Simulation summary

Formula & Case & Functional & Remark & Result \\
\hline
subsurface interstitial B under the W(110) surface & 1.8 B atoms/nm², most stable site up to 2.15 Å deep & RPBE on rescaled rev-vdW-DF2 geometries & the same calculation in rev-vdW-DF2 missed its lab check on pure metals & E$_{abs}$ = E(host + B) − E(host) − [E(BH$_3$, gas) − 3/2 E(H$_2$, gas)] 0.22 eV; relative energy (on-surface boron taken as zero) 1.20 eV \\
O absorbed interstitially beneath the Si-terminated (021) surface of C49 TiSi$_2$ & axes a < c < b, 1.2 O atoms/nm², most stable site up to 2.37 Å deep & r2SCAN+rVV10 on rescaled rev-vdW-DF2 geometries & the same calculation in rev-vdW-DF2 missed its lab check on pure metals; the real surface would probably be partly covered by its own adatoms; metastable, as a structure with a displaced host atom lies lower & O incorporation energy referenced to gaseous H$_2$O minus H$_2$ (negative means exothermic) 0.96 eV; relative energy (on-surface oxygen taken as zero) 2.28 eV \\
B absorbed interstitially just beneath the CoAl(110) surface with Al/Co termination & 1.5 B/nm², most stable site at a depth of 2.15–4.3 Å & BEEF-vdW on rescaled rev-vdW-DF2 geometries & the same calculation in rev-vdW-DF2 missed its lab check on pure metals; a whole plane shifted sideways, so it may depend on the slab's size & E$_{abs}$ = E(host + B) − E(host) − [E(BH$_3$, gas) − 3/2 E(H$_2$, gas)] 1.71 eV; relative energy (on-surface boron taken as zero) 2.39 eV \\
S in a subsurface interstitial site of stepped Ir(211) & 1.4 S/nm², most stable site at a depth of 2.15–4.3 Å & BEEF-vdW on rescaled rev-vdW-DF2 geometries & the same calculation in rev-vdW-DF2 missed its lab check on pure metals; metastable, as a structure with a displaced host atom lies over 1 eV lower & S incorporation energy referenced to gaseous H$_2$S minus H$_2$ (negative means exothermic) 4.47 eV; relative energy (on-surface sulfur taken as zero) 6.76 eV \\